Computed values

## InB4P3As2 [Imm2]
HSE06 hybrid DFT results
enthalpy of formation: -0.11 eV per atom

## AsN [C2/m]
DD-r2SCANH results
calculated energy band gap: 2.62 eV

## monoclinic CdIn2Te2Se2 [C2]
DFT-LDA results
enthalpy of formation: -0.43 eV per atom

## tetragonal Sr4AsBiO [I4mm]
PBEsol+D3 results
remark: doubtful
harmonic mean of the directional hole effective masses: 0.248 m_0

## tetragonal Mg2LaPt2 [I4/mmm]
r2SCAN+SOC results
enthalpy of formation: -0.94 eV per atom

## TiVWCo [Imm2]
HSE06 hybrid DFT results
calculated energy band gap: 0.00 eV

## Nb3Pt4 [I4/mmm]
DFT (PBEsol) results
second-order elastic constant C33: 410.3 GPa
second-order elastic constant C44: 110.2 GPa
VRH Poisson's ratio: 0.372

## tetragonal TiNiCu2 [P4/nmm]
r2SCAN meta-GGA results
atomic volume: 12.4 Å³/atom

## rhombohedral MgAcSnBr [R-3m]
HSE06+D3(BJ) results
effective mass of electrons: 0.44 m_0

## AgAlSe2 [R-3m]
DFT (PBEsol) results
remark: without LO-TO splitting
highest-frequency Γ mode without LO–TO splitting: 341 cm⁻¹

## orthorhombic Ca2Mn4N2AsP [Amm2]
mBEEF results
remark: not the ground state
magnetic moment per atom: 0.65 μ_B/atom

## cubic Cs2NaMoF6 [Fm-3m]
mBEEF results
magnetic moment per atom: 0.30 μ_B/atom

## rhombohedral Sb3Se2 [R-3m], -2.4% isotropic strain within the (0001) plane
HSE06 hybrid DFT results
remark: doubtful
ΔE vs. the undeformed cell: 6.698 meV atom⁻¹

## hexagonal titanium monoarsenide [P-6m2]
AM05 results
density of electronic states g(E) within roughly 0.2 eV on either side of the Fermi level: 0.858 states/eV per atom
⟨v_F⟩: 2.454 10⁵ m/s
spin polarization near the Fermi level: -18.52 %
largest atomic spin magnetic moment: 0.508 μ_B

## BeHgGeSe4 [I-4]
HISS results
calculated energy band gap: 2.20 eV

## Ga2STe2 [Imm2], at 4 GPa
DFT-LDA results
atomic volume: 24.7 Å³/atom

## rhombohedral RhScAl2S6 [R-3]
r2SCAN meta-GGA results
ρ: 3.526 g/cm^3
mean NN distance: 2.408 angstrom
lattice parameter a: 6.135 angstrom
cell length c: 17.09 angstrom
mean nearest-neighbour (NN) distance of aluminum for a coordination number of 6: 2.437 angstrom
mean nearest-neighbour (NN) distance of scandium for a coordination number of 6: 2.540 angstrom

## hexagonal SiPdGe [P-62m]
MACE-MPA-0 (machine-learned potential) results
lowest optical phonon frequency at Γ (imaginary shown as negative): -113.0 cm⁻¹

## orthorhombic HgSbS3 [Cmc21]
r2SCAN+D3(BJ) results
density of electronic states g(E) within roughly 0.2 eV on either side of the Fermi level: 0.307 states/eV per atom

## hexagonal AlCu [P6/mmm], [1-100] axis strained uniaxially by -2.4%
HSEsol results
density of electronic states g(E) within roughly 0.2 eV on either side of the Fermi level: 0.244 states/eV per atom
ΔE vs. the undeformed cell: 3.255 meV atom⁻¹
uniaxial stress (+ tensile, − compressive): -3.837 GPa

## tetragonal BaCd2PtSi [I4mm]
DFT (PBEsol) results
room-temperature resistivity: 23.1 μΩ-cm

## orthorhombic HfSeH2 [Pmn21], [100] axis strained uniaxially by -2%
DFT (PBEsol) results
lowest optical phonon frequency at Γ (imaginary shown as negative): 109.3 cm⁻¹

## trigonal Ta2Ti3C2N3 [P3m1], at the lattice parameters of Ta2Mo3C2N3
r2SCAN meta-GGA results
magnetic moment per atom: 0.22 μ_B/atom

## tetragonal Ti2MoAu [P4/mmm]
PET-OMAD-S (machine-learned potential) results
shear modulus (VRH average): 50.46 GPa
VRH Young's modulus: 136.8 GPa
second-order elastic constant C11: 219.5 GPa
second-order elastic constant C12: 148.3 GPa
second-order elastic constant C13: 111.9 GPa
second-order elastic constant C33: 240.5 GPa

## monoclinic YSbO4 [P21/c]
r2SCAN meta-GGA results
mean distance d_avg of the 6 nearest atoms from the Y site: 2.270 angstrom

## chalcopyrite ZnSiP2 [I-42d], at 10 GPa
r2SCAN meta-GGA results
ΔV/V: -8.433 %

## rhombohedral Sc2InSb [R-3m]
r2SCAN meta-GGA results
density of electronic states g(E) within roughly 0.2 eV on either side of the Fermi level: 0.422 states/eV per atom
⟨v_F⟩: 5.539 10⁵ m/s

## tetragonal Li2TlAsO4 [I-42m]
SevenNet-0 (machine-learned potential) results
shear modulus (VRH average): 10.19 GPa
VRH Young's modulus: 28.37 GPa
second-order elastic constant C11: 65.70 GPa
second-order elastic constant C12: 49.65 GPa
second-order elastic constant C13: 28.86 GPa
second-order elastic constant C33: 56.42 GPa

## triclinic BiTeS [P1]
DFT (PBEsol) results
atomic volume: 30.5 Å³/atom

## Cd5S3Se2 [R3m]
r2SCAN+D3(BJ) results
remark: doubtful: it includes the strain energy of another functional's geometry
enthalpy of formation: -0.80 eV per atom

## rhombohedral Cs3AuC4N4 [R3c]
HSE06 hybrid DFT results
remark: without LO-TO splitting
highest-frequency Γ mode without LO–TO splitting: 2186 cm⁻¹

## tetragonal Cs2NaLiS2 [P-4m2]
PET-OMat-S (machine-learned potential) results
second-order elastic constant C44: 9.65 GPa
VRH Poisson's ratio: 0.280
polycrystalline longitudinal sound velocity: 3.124 km/s
polycrystalline shear wave velocity: 1.728 km/s
Debye temperature from elastic constants: 186.2 K